Computed values

crystal	theory	remark	log10 of the compensating charge per cm³
diamond (C), doped with 10^20.15 cm⁻³ B, grown at 1700 °C	HSE (25% exact exchange, 33% in cubic BN) defect energies in mass action	an upper limit	12